DFT results

crystal, symmetry, functional, conduction-band effective mass parallel to the ab plane [m_e]
Sr2Mn2OSe2F2, I4/mmm, r2SCAN meta-GGA, 0.85